HfSiO4 (I4_1/amd, No. 141), copper atom occupying a hafnium lattice site, M_tot = 1 μ_B at q = -2, M_tot = 0 μ_B at q = -3
functional: r2SCAN
remark: such values missed their lab check
Franck–Condon energy EFC in final charge state -2, from the ground-state geometry of initial charge state -3: 0.91 eV
Huang–Rhys factor S for relaxation in charge state -2 from the geometry of charge state -3: 21
1D effective phonon energy ħΩ, charge -2, -2/-3 CCD: 34 meV
Franck–Condon energy EFC in final charge state -3, from the ground-state geometry of initial charge state -2: 0.88 eV
Huang–Rhys factor S for relaxation in charge state -3 from the geometry of charge state -2: 21
1D effective phonon energy ħΩ, charge -3, -2/-3 CCD: 32 meV

monoclinic Ga2O3, pair made of a carbon atom occupying an oxygen lattice site and an oxygen-site vacancy, O sites: CN = 3 to Ga, d_avg = 1.91 Å, and CN = 4 to Ga, d_avg = 2.01 Å, M = 1 μB (q = +1), 0 μB (q = 0), metastable at q = 0
functional: DD-r2SCAN
remark: one charge is never the lowest (negative U); such values missed their lab check
Franck–Condon energy EFC in final charge state +1, from the ground-state geometry of initial charge state 0: 1.47 eV
Huang–Rhys factor S for relaxation in charge state +1 from the geometry of charge state 0: 43
1D effective phonon energy ħΩ, charge +1, +1/0 CCD: 30 meV
Franck–Condon energy EFC in final charge state 0, from the ground-state geometry of initial charge state +1: 1.10 eV
Huang–Rhys factor S for relaxation in charge state 0 from the geometry of charge state +1: 35
1D effective phonon energy ħΩ, charge 0, +1/0 CCD: 26 meV

GaN, pair made of a beryllium atom occupying a gallium lattice site and a gallium-site vacancy, M_tot = 2 μ_B at q = 0, M_tot = 3 μ_B at q = -1
functional: HSE06
remark: the same atoms are lower as another defect; may be a broken-symmetry spin state; the spin is unsure; such values missed their lab check
Franck–Condon energy EFC in final charge state 0, from the ground-state geometry of initial charge state -1: 0.57 eV
Huang–Rhys factor S for relaxation in charge state 0 from the geometry of charge state -1: 15
1D effective phonon energy ħΩ, charge 0, 0/-1 CCD: 33 meV
Franck–Condon energy EFC in final charge state -1, from the ground-state geometry of initial charge state 0: 0.43 eV
Huang–Rhys factor S for relaxation in charge state -1 from the geometry of charge state 0: 11
1D effective phonon energy ħΩ, charge -1, 0/-1 CCD: 30 meV

rutile GeO2 (P4_2/mnm, No. 136), rhodium atom occupying a germanium lattice site, M_tot = 1 μ_B at q = 0, M_tot = 0 μ_B at q = -1
functional: HISS
remark: such values missed their lab check
Franck–Condon energy EFC in final charge state 0, from the ground-state geometry of initial charge state -1: 0.80 eV
Huang–Rhys factor S for relaxation in charge state 0 from the geometry of charge state -1: 9.8
1D effective phonon energy ħΩ, charge 0, 0/-1 CCD: 75 meV
Franck–Condon energy EFC in final charge state -1, from the ground-state geometry of initial charge state 0: 0.81 eV
Huang–Rhys factor S for relaxation in charge state -1 from the geometry of charge state 0: 9.9
1D effective phonon energy ħΩ, charge -1, 0/-1 CCD: 77 meV